Calculated properties

formula; space group; system; theory; remark; ΔHf [eV atom⁻¹]
Mn3NiO; P4/mmm, no. 123; -; PBEsol; -; -0.15
MgGeO2; Amm2; -; rev-vdW-DF2; -; -1.85
In4Se3S; -; nanosheet; PET-MAD-S 1.6 (machine-learned potential); -; -0.67
SrCo2Re2O7; R32, no. 155; -; PBE+U; -; -1.54
Ge2SSe; Pmn21, no. 31; -; LDA; -; -0.30
Pt4Mn3Al; Im-3m, no. 229; -; PBE; "not the ground state; doubtful: it includes the strain energy of another functional's geometry"; -0.58
Cr5Fe6AlO16; Cm, no. 8; -; PBE+U; -; -2.14
Pb2BiNbO6; Pmm2, no. 25; -; LAK; doubtful: it includes the strain energy of another functional's geometry; -1.88